SrBe2N2 (space group I4/mcm, No. 140)
functional: an optimally tuned hybrid (PBE-based)
tuned SR EXX fraction: 23.9 %
⟨r²⟩ − ⟨r⟩² of the Wannier function used for tuning: 1.80 Å²